Calculations on Rb₂NaLiBr₄ (P4mm, tetragonal) with BEEF-vdW (remark: doubtful: the cell and its end members may not have kept one structure) yield an enthalpy of mixing ΔH_mix from the P4/nmm end members RbLiBr₂ and RbNaBr₂ of 4.946 meV atom⁻¹.